Simulation summary

| compound | symmetry | measured | theory | result |
|---|---|---|---|---|
| BaO₃ | Aea2 | - | r²SCAN | calculated density 4.59 g/cm³; energy above the convex hull of competing phases 103 meV/atom; cohesive energy 4.11 eV atom⁻¹ |
| HfMg₂Sc₂ | P6₃/mmc | - | r²SCAN | calculated density 4.44 g/cm³; energy above the convex hull of competing phases 41 meV/atom; cohesive energy 3.56 eV atom⁻¹; total DOS at the Fermi energy 0.88 per eV per atom |
| Ni₄Mn | I4/m | - | r²SCAN | calculated density 8.66 g/cm³; energy above the convex hull of competing phases 54 meV/atom; cohesive energy 4.48 eV atom⁻¹; total DOS at the Fermi energy 0.73 per eV per atom |
| ZnAg₂GeTe₃S | Cm | - | r2SCAN+rVV10 | calculated density 5.80 g/cm³; energy above the convex hull of competing phases 86 meV/atom; cohesive energy 3.04 eV atom⁻¹ |
| CeRuAl | Pnma | - | r²SCAN | calculated density 7.65 g/cm³; energy above the convex hull of competing phases 43 meV/atom; cohesive energy 5.23 eV atom⁻¹; total DOS at the Fermi energy 0.88 per eV per atom |
| Au₁₆PdY₁₅ | Fm-3m | - | r²SCAN | calculated density 10.51 g/cm³; energy above the convex hull of competing phases 63 meV/atom; cohesive energy 4.66 eV atom⁻¹; total DOS at the Fermi energy 0.67 per eV per atom |
| TaTe₃ | Cmcm | - | rev-vdW-DF2 | calculated density 8.81 g/cm³; energy above the convex hull of competing phases 1 meV/atom; total DOS at the Fermi energy 0.48 per eV per atom |
| Al₅Zn₂Ba | Immm | - | r²SCAN | calculated density 4.20 g/cm³; energy above the convex hull of competing phases 32 meV/atom; cohesive energy 3.04 eV atom⁻¹; total DOS at the Fermi energy 0.25 per eV per atom |
| Hf₃K₂Se₆ | P-31m | - | r²SCAN | calculated density 6.02 g/cm³; energy above the convex hull of competing phases 15 meV/atom; cohesive energy 4.82 eV atom⁻¹; total DOS at the Fermi energy 0.36 per eV per atom |
| CrB | Cmcm | density 6.2 g/cm³ (single crystal) | r²SCAN | calculated density 6.31 g/cm³; energy above the convex hull of competing phases 7 meV/atom; cohesive energy 5.26 eV atom⁻¹; total DOS at the Fermi energy 0.53 per eV per atom |
| WTi₂Pb₂₇O₃₃ | P1 | - | r2SCAN+rVV10 | calculated density 9.32 g/cm³; energy above the convex hull of competing phases 33 meV/atom; cohesive energy 4.62 eV atom⁻¹; total DOS at the Fermi energy 0.08 per eV per atom |
| MoTi₄Te₄ | I4/m | - | r²SCAN | calculated density 6.40 g/cm³; energy above the convex hull of competing phases -8 meV/atom; cohesive energy 4.46 eV atom⁻¹; total DOS at the Fermi energy 0.23 per eV per atom |